First-principles data

When SrCd3O4 (space group Cmmm) is calculated with r2SCAN0, the volume per atom is 13.7 Å³ per atom.

We ran HSE06+D3 on SbAsSe3 (space group Pnma) and found that its theoretical E_g^dir is 0.91 eV, its ρ_calc is 5.97 g/cm^3 and its ΔE vs. competing phases is 9 meV per atom.

When TiGe2 (space group Cmcm) is calculated with r2SCAN, the ρ_calc is 6.65 g/cm^3, the ΔE vs. competing phases is 39 meV per atom, the E_coh is 4.55 eV/atom and the total DOS at the Fermi energy is 0.26 per eV per atom. Experimentally, TiGe2 (TiSi2 type, Fddd) has a density of 6.69 g/cm³ (X-ray).

When Cu2AlBSe4 (space group I-4) is calculated with r2SCAN, the formation energy is -0.46 eV/atom.

When Mn2O(BO3) (space group P2_1/c) is calculated with r2SCAN+U, with HSE06's ε∞, the static dielectric constant is 10.8.

We ran r2SCAN+rVV10 on CsLi2P (space group Pmmn) and found that its total magnetic moment per atom is 0.00 μB/atom.

When Y8P4S3 (space group C2/m) is calculated with r2SCAN, the r2SCAN λ⟨ω²⟩ with spin-orbit correction where applied is 196 meV², the logarithmic average phonon frequency ω_log in r2SCAN, including any spin-orbit correction is 20.6 meV and the depairing critical current density in the clean limit is 0.00 MA/cm².

When SrCa3O4 (space group Pm-3m) is calculated with HSE06, the theoretical E_g^dir is 5.02 eV, the bandgap calculated with spin–orbit coupling (SOC) is 4.98 eV, the ρ_calc is 3.83 g/cm^3 and the ΔE vs. competing phases is 41 meV per atom.

When TlPb3Se4 (space group Pm-3m) is calculated with r2SCAN+rVV10, the shear modulus μ is 22 GPa and the Young's modulus (Y) is 59 GPa.

We ran HSEsol on ordered ZnTe0.25Se0.75 (space group R3m) and found that its theoretical bandgap energy is 1.40 eV.

We ran Boltzmann equation in r2SCAN on Zn2GeTe4 (space group I-42m) and found that its wave-like tunneling fraction of the lattice thermal conductivity at 300 K from the Boltzmann transport equation with r2SCAN is 1.27 %, its anisotropy factor κ_lat(max)/κ_lat(min) at T = 300 K from the BTE with the r2SCAN meta-GGA is 1.43, its r2SCAN BTE phonon thermal conductivity κ_ph in the direction of poorest heat conduction at 300 K is 3.92 W m⁻¹ K⁻¹, its r2SCAN BTE mode-averaged phonon linewidth normalized by frequency at 300 K is 1.14 % and its r2SCAN direction-averaged lattice thermal conductivity κ_L at 300 K is 4.49 W m⁻¹ K⁻¹.

We ran r2SCAN+rVV10 on ordered In0.25Ga0.75Sb (space group P-43m) and found that its volume per atom is 29.9 Å³ per atom.

When La4Ni2InB6 (space group R-3m) is calculated with r2SCAN, the ρ_calc is 6.86 g/cm^3, the ΔE vs. competing phases is 21 meV per atom, the E_coh is 5.49 eV/atom and the total DOS at the Fermi energy is 0.31 per eV per atom.

We ran r2SCAN on Zr2TiO6 (space group P42/mnm) and found that its static dielectric constant is 77.8.

When Ti2Cu (space group I4/mmm) is calculated with r2SCAN, from the optical spectrum, the plasma frequency of the Drude term is 3.54 eV.

When perovskite LaZrO2N is calculated with r2SCAN, the volume per atom is 14.1 Å³ per atom.

We ran r2SCAN on ThRhCd2 (011) (space group Cmcm) and found that its surface energy σ is 1.27 J/m^2.

When BaMg2S3 (space group C2/m) is calculated with HSE06, the total magnetic moment per atom is 0.00 μB/atom.

When Mg2ZnAs2 (space group P3m1) is calculated with G0W0 with spin-orbit coupling, the theoretical bandgap energy is 1.33 eV.

We ran r2SCAN on LaCoNiAs2 (111) (space group P4/nmm) (nonmagnetic calculation) and found that its surface energy σ is 1.13 J/m^2.

When Cd3MnTe4 (space group Pmm2) is calculated with r2SCAN, the bulk modulus B is 40 GPa.

When Y3MgAl2 (space group P-3m1) is calculated with r2SCAN+rVV10, the formation energy is -0.37 eV/atom.

When Be4Te3Se (space group P-4m2) is calculated with AMSET without the carriers' screening of phonons (r2SCAN's bands fitted to HSE06's, with spin-orbit coupling), the fraction of hole scattering due to polar phonons in the pure crystal at 600 K is 85 %, the ratio of the maximum p-type power factor along the best axis to the worst-axis power factor at the same carrier concentration (AMSET, 600 K) is 2.8, the doping-optimised p-type AMSET power factor along the most favourable axis at 600 K is 15.1 μW/(cm K²), the electrical conductivity σ computed with AMSET for 10¹⁹ cm⁻³ hole doping at 600 K is 69 S/cm and the hole drift mobility μ computed using AMSET at a carrier density of 10¹⁹ cm⁻³ and 600 K is 43 cm2/V·s.

We ran r2SCAN on W2AlSi3 (space group P4mm) and found that its volume per atom is 13.8 Å³ per atom.